Simulation summary

[rVV10] triclinic C10H24Cu2N4O8 [P-1, triclinic] (remark: not the ground state; without LO-TO splitting): highest optical phonon frequency at Γ = 3083 1/cm
[MACE-MPA-0 (machine-learned potential)] orthorhombic MoCu3 intermetallic [Pmmn, orthorhombic]: formation energy = 0.34 eV per atom